Q: What does HSE06 on r2SCAN geometries give for an H atom (neighbours Zn at 1.65 Å (which has 3 O), In at 2.08 Å (5 O); nearest O at 2.48 and 2.62 Å) at interstitial H (charge 0; as H on metal; nearest metals Zn at 1.6 Å, In at 2.1 Å, Zn at 3.2 Å, In at 3.5 Å and Ga at 3.6 Å) in amorphous InGaZnO4 of low density (4.75 g/cm³) (remark: a learned potential made the glass; the structure isn't a minimum in HSE06; this form is never the stable one in HSE06)?
A: The isotropic ¹H HFCC is 675 MHz, the ¹H hyperfine coupling tensor principal component (smallest in magnitude) is 672 MHz, the principal value of A(¹H) with the second-largest magnitude is 675 MHz and the strongest principal hyperfine coupling to the hydrogen-1 nucleus is 677 MHz.